Calculated properties

We ran ωB97M-V/C-PCM//B3LYP-D4 on the aqueous reaction Si(NHSiH3)(OH)2-NHSiH3 + H2F3⁻ (Si–N scission, SiN_x cluster model) (3 additional explicit water molecules, 1 M etchant, associative mechanism) (remark: this method missed its lab check) and found that its G_rel of the reactant complex (RC) at 25 °C, with the infinitely separated reactants set to zero is 15.7 kJ/mol, its G_rel of the Si–F bond-forming, H-transfer transition state TS1 (25 °C, zero at separated reactants) is 58.9 kJ/mol, its ΔG of the adduct intermediate with respect to the separate reactants at 25 °C is -4.6 kJ/mol, its ΔG(isolated reactants → transition state 2) for cleavage of the Si–N bond at 25 °C is 2.8 kJ/mol and its Gibbs free energy of the product complex relative to the separated reactants at 25 °C is -37.7 kJ/mol.
We ran ωB97M-V/SMD//B3LYP-D4 on the aqueous cleavage of the Ge-Si bond of Ge(SiH3)(OH)2-SiH3 (a cluster model of SiGe) by HF with acetic acid (3 further explicit waters, etchant at 1 mol/L, its parts already together, associative path) (remark: this method missed its lab check) and found that its G_rel of the reactant complex (RC) at 25 °C, with the infinitely separated reactants set to zero is 15.3 kJ/mol.
When the aqueous cleavage of the Si-O bond of Si-OH at a corner of the cube Si8O12, whose other corners bear H (a cluster model of SiO2) by H3PO4 (3 further explicit waters, etchant at 1 mol/L, associative path) is calculated with ωB97M-V/C-PCM//B3LYP-D4 (remark: this method missed its lab check), the G_rel of the reactant complex (RC) at 25 °C, with the infinitely separated reactants set to zero is 13.7 kJ/mol, the G(TS1) − G(separated reactants) for Si–O formation at 25 °C is 59.8 kJ/mol, the relative Gibbs energy of intermediate 1 (adduct, 25 °C, separated reactants = 0) is 55.1 kJ/mol, the G_rel of intermediate 2 (adduct, 25 °C, reference: reactants at infinite separation) is 68.3 kJ/mol, the free energy of the third transition state (Si-O bond breaking) with respect to the isolated reactants at 25 °C is 67.2 kJ/mol and the Gibbs free energy of the product complex relative to the separated reactants at 25 °C is 17.5 kJ/mol.
When F⁻-assisted Ge–Si bond oxidation by H2O2 in water for the GeH2(OH)-SiH3 cluster model of SiGe (multi-step oxidation pathway, 3 extra explicit waters, 1 mol L⁻¹ pre-associated etchant) is calculated with ωB97M-V/C-PCM//B3LYP-D4 (remark: this method missed its lab check), the G_rel of the reactant complex (RC) at 25 °C, with the infinitely separated reactants set to zero is 15.9 kJ/mol, the G_rel of the 1st TS (Si–O formation with 2-fold H transfer, 25 °C, separated reactants as reference) is 64.8 kJ/mol, the Gibbs free energy of the intermediate (bond intact) relative to the separated reactants at 25 °C is 47.0 kJ/mol, the Gibbs energy of the second transition state relative to the separated reactants (Ge-O forms, Ge-Si breaks and O-O breaks, 25 °C) is 67.8 kJ/mol and the Gibbs free energy of the product complex relative to the separated reactants at 25 °C is -430.7 kJ/mol.
When the Si–C bond-breaking reaction of SiF3-CH2CH2SiH3 (a cluster modeling SiC or SiCO) with OH⁻ in water (3 additional explicit water molecules, 1 M etchant, associative mechanism) is calculated with DLPNO-CCSD(T)/CBS//B3LYP-D4 plus ωB97M-V/SMD solvation (remark: this method missed its lab check), the G_rel of the reactant complex (RC) at 25 °C, with the infinitely separated reactants set to zero is 34.9 kJ/mol, the ΔG of the adduct intermediate with respect to the separate reactants at 25 °C is -47.4 kJ/mol, the ΔG of TS2 relative to the separated reactants (Si–O formation, Si–C cleavage and H transfer, 25 °C) is 103.0 kJ/mol and the Gibbs free energy of the product complex relative to the separated reactants at 25 °C is -153.8 kJ/mol.
When hydrolysis of the Zr–O bond in the ZrO2 cluster model Zr(OH)3-OZr(OH)3 by H2O in aqueous solution (6 extra explicit H2O, pure water, hydrolysis reaction) is calculated with PBE0-D3(BJ)/SMD//B3LYP-D4 (remark: this method missed its lab check; includes the metal's uptake of water; the metal may hold too few waters; forms with a further bridge, which can be much lower, were left out), the G_rel of the reactant complex (RC) at 25 °C, with the infinitely separated reactants set to zero is -74.2 kJ/mol, the Gibbs energy of activation Δ‡G from separated reactants (zirconium–oxygen bond cleavage, T = 25 °C) is -37.9 kJ/mol and the Gibbs free energy of the product complex relative to the separated reactants at 25 °C is -45.7 kJ/mol.
We ran ωB97M-V/C-PCM//B3LYP-D4 on aqueous Si–N cleavage in a silicon nitride cluster model (ring SiF2NH(SiH2NH)3, site SiF2-NH, etching species HF2⁻) (3 additional explicit water molecules, 1 M etchant, associative mechanism) (remark: this method missed its lab check) and found that its G_rel of the reactant complex (RC) at 25 °C, with the infinitely separated reactants set to zero is 23.3 kJ/mol, its G(TS1) − G(separated reactants) for Si–F formation at 25 °C is 38.9 kJ/mol, its relative Gibbs energy of intermediate 1 (adduct, 25 °C, separated reactants = 0) is 7.4 kJ/mol, its ΔG‡ of TS2 (2 H transfers) measured from the separated reactants at 25 °C is 28.3 kJ/mol, its G_rel of intermediate 2 (adduct, 25 °C, reference: reactants at infinite separation) is 7.8 kJ/mol and its Int3 adduct free energy vs. free reactants (25 °C) is 5.7 kJ/mol.
We ran r2SCAN-D4/SMD//B3LYP-D4 on the aqueous oxidation of the Si-H bond of SiH2(GeH3)-H (a SiGe cluster model) by H2O2 with HF (multi-step oxidation pathway, 3 extra explicit waters, 1 mol L⁻¹ pre-associated etchant) (remark: this method missed its lab check) and found that its G_rel of the reactant complex (RC) at 25 °C, with the infinitely separated reactants set to zero is 26.9 kJ/mol, its G_rel of the 1st TS (Si–O formation with 4-fold H transfer, 25 °C, separated reactants as reference) is 100.1 kJ/mol, its ΔG of the adduct intermediate with respect to the separate reactants at 25 °C is 91.4 kJ/mol, its G_rel of TS2 (H–O formation, Si–H and O–O scission, 25 °C, zero at isolated reactants) is 96.5 kJ/mol and its Gibbs free energy of the product complex relative to the separated reactants at 25 °C is -396.0 kJ/mol.
When aqueous-phase scission of the gallium–arsenic bond in Ga(OH)2(H2O)-AsH2 (a molecular model for GaAs) by HF (extra explicit waters: 6, etchant: 1 M, path: new group binds to the metal first) is calculated with PBE0-D3(BJ)/SMD//B3LYP-D4 (remark: this method missed its lab check; includes the metal's uptake of water; the metal may hold too few waters), the G_rel of the reactant complex (RC) at 25 °C, with the infinitely separated reactants set to zero is -26.6 kJ/mol, the G(TS1) − G(separated reactants) for Ga–F formation at 25 °C is 12.9 kJ/mol, the ΔG of the first intermediate (bond unbroken, new non-aqua ligand on the metal) vs. separated reactants at 25 °C is -33.4 kJ/mol, the ΔG‡ of TS2 (2 H transfers) measured from the separated reactants at 25 °C is 34.8 kJ/mol, the free energy of intermediate 2, with the bond unbroken and a new non-aqua ligand on the metal centre, relative to the isolated reactants at 25 °C is 7.3 kJ/mol and the Gibbs free energy of the product complex relative to the separated reactants at 25 °C is -10.6 kJ/mol.
We ran PBE0-D3(BJ)/SMD//B3LYP-D4 on aqueous H3O⁺ attack on the Si-O bond of the Si(OH)3-OSi(CH3)3 cluster (silylated oxide or low-k film model) by acid hydrolysis (3 additional explicit water molecules, 1 M etchant, associative mechanism) (remark: this method missed its lab check; probably too high, as the hydronium must stay beside the bond) and found that its G_rel of the reactant complex (RC) at 25 °C, with the infinitely separated reactants set to zero is 22.2 kJ/mol, its ΔG of the adduct intermediate with respect to the separate reactants at 25 °C is 90.7 kJ/mol, its G_rel of transition state 2 (H transfer and Si–O bond rupture, 25 °C, zero at the isolated reactants) is 87.4 kJ/mol and its Gibbs free energy of the product complex relative to the separated reactants at 25 °C is 40.6 kJ/mol.
We ran LC-ωPBE-D3(BJ)/SMD//B3LYP-D4 on the aqueous cleavage of the Ga-P bond of Ga(OH)2(H2O)-PH2 (a cluster model of GaP) by H3PO4 (6 further explicit waters, etchant at 1 mol/L, a path on which the metal first binds the new group) (remark: this method missed its lab check; includes the metal's uptake of water; the metal may hold too few waters) and found that its G_rel of the reactant complex (RC) at 25 °C, with the infinitely separated reactants set to zero is -22.3 kJ/mol, its G(TS1) − G(separated reactants) for Ga–O formation at 25 °C is 6.1 kJ/mol, its ΔG of the first intermediate (bond unbroken, new non-aqua ligand on the metal) vs. separated reactants at 25 °C is -33.2 kJ/mol, its TS2 free energy referenced to the free reactants (H-transfer step, T = 25 °C) is 18.7 kJ/mol, its free energy of intermediate 2, with the bond unbroken and a new non-aqua ligand on the metal centre, relative to the isolated reactants at 25 °C is -25.4 kJ/mol and its Gibbs free energy of the product complex relative to the separated reactants at 25 °C is -38.5 kJ/mol.
We ran r2SCAN-D4/SMD//B3LYP-D4 on the aqueous cleavage of the Hf-O bond of Hf(OH)3-OHf(OH)3 (a cluster model of HfO2) by H2PO4⁻ (3 further explicit waters, etchant at 1 mol/L, a path on which the metal first binds the new group) (remark: this method missed its lab check; includes the metal's uptake of water; the metal may hold too few waters; forms with a further bridge, which can be much lower, were left out) and found that its G_rel of the reactant complex (RC) at 25 °C, with the infinitely separated reactants set to zero is -93.1 kJ/mol, its G(TS1) − G(separated reactants) for Hf–O formation at 25 °C is -86.2 kJ/mol, its Gibbs free energy change from the separated reactants to the bond-intact intermediate bearing a new non-water ligand on the metal center at 25 °C is -137.7 kJ/mol, its G_rel of transition state 2 (H transfer and Hf–O bond rupture, 25 °C, zero at the isolated reactants) is -98.6 kJ/mol and its Gibbs free energy of the product complex relative to the separated reactants at 25 °C is -107.5 kJ/mol.
We ran ωB97M-V/SMD//B3LYP-D4 on the aqueous cleavage of the Si-C bond of SiH-CH2 at a corner of the cage Si4(CH2)6, whose other corners bear H (a cluster model of SiC) by F⁻ (3 additional explicit water molecules, 1 M etchant, associative mechanism) (remark: this method missed its lab check) and found that its G_rel of the reactant complex (RC) at 25 °C, with the infinitely separated reactants set to zero is 35.0 kJ/mol, its G(TS1) − G(separated reactants) for Si–F formation at 25 °C is 125.3 kJ/mol, its ΔG of the adduct intermediate with respect to the separate reactants at 25 °C is 116.8 kJ/mol and its Gibbs free energy of the product complex relative to the separated reactants at 25 °C is 20.7 kJ/mol.
When aqueous-phase scission of the silicon–oxygen bond in Si(OH)F2-OSiH3 (a molecular model for SiO2) by H3PO4 (1 extra explicit H2O, etchant concentration 1 mol/L, stepwise via adduct) is calculated with r2SCAN-D4/SMD//B3LYP-D4 (remark: this method missed its lab check), the G_rel of the reactant complex (RC) at 25 °C, with the infinitely separated reactants set to zero is 15.1 kJ/mol, the relative Gibbs energy of intermediate 1 (adduct, 25 °C, separated reactants = 0) is 20.5 kJ/mol, the G_rel of intermediate 2 (adduct, 25 °C, reference: reactants at infinite separation) is 52.3 kJ/mol, the free energy of the third transition state (Si-O bond breaking) with respect to the isolated reactants at 25 °C is 52.3 kJ/mol and the Gibbs free energy of the product complex relative to the separated reactants at 25 °C is 26.4 kJ/mol.
We ran ωB97M-V/C-PCM//B3LYP-D4 on the rupture of the Sn–N bond of Sn(OH)3-NHSn(OH)3 (a molecular model of the oxidised surface of tin nitride) by the OH⁻ anion in water (3 extra explicit H2O, [etchant] = 1 M, hydrolysis pathway) (remark: this method missed its lab check; includes the metal's uptake of water; the metal may hold too few waters; forms with a further bridge, which can be much lower, were left out) and found that its G_rel of the reactant complex (RC) at 25 °C, with the infinitely separated reactants set to zero is -169.4 kJ/mol, its Gibbs energy of activation Δ‡G from separated reactants (tin–nitrogen bond cleavage, T = 25 °C) is -109.5 kJ/mol and its Gibbs free energy of the product complex relative to the separated reactants at 25 °C is -171.1 kJ/mol.